First-principles data

Compound	Case	Functional	Remark	Log10 of an upper bound on the reaction probability per collision (100 °C, high-pressure limit)	Log10 of an upper bound on the reaction probability per collision (200 °C, high-pressure limit)	Log10 of an upper bound on the reaction probability per collision (300 °C, high-pressure limit)	Log10 of an upper bound on the reaction probability per collision (400 °C, high-pressure limit)
the gas-phase protolysis In(NH2)Cl2 + NH3 → In(NH2)2Cl + HCl	-	collision-limit rate theory on ωB97M-V//ωB97X-D3(BJ)	this method missed its lab check on rates; no saddle was found, and the real rate may be far lower	-13.8	-10.9	-9.0	-7.6
protonolysis reaction InF$_{3}$(g) + H$_{2}$O$_{2}$(g) → In(OOH)F$_{2}$(g) + HF(g)	-	collision-limit rate theory on ωB97M-V//ωB97X-D3(BJ)	this method missed its lab check on rates; no saddle was found, and the real rate may be far lower	-3.4	-2.7	-2.3	-1.9
protonolysis reaction Sn(NH$_{2}$)$_{2}$Cl$_{2}$(g) + NH$_{3}$(g) → Sn(NH$_{2}$)$_{3}$Cl(g) + HCl(g)	-	collision-limit rate theory on ωB97M-V//ωB97X-D3(BJ)	this method missed its lab check on rates; no saddle was found, and the real rate may be far lower	-11.6	-9.2	-7.7	-6.5
gas-phase protonolysis Rh(hfac)(CO)$_{2}$ + H$_{2}$O$_{2}$ → Rh(OOH)(CO)$_{2}$ + Hhfac	Hhfac: hexafluoroacetylacetone (enol), hfac: hexafluoroacetylacetonate	collision-limit rate theory on ωB97M-V//ωB97X-D3(BJ)	this method missed its lab check on rates; no saddle was found, and the real rate may be far lower; a second search found a slower path, over a saddle	-13.0	-9.8	-7.8	-6.4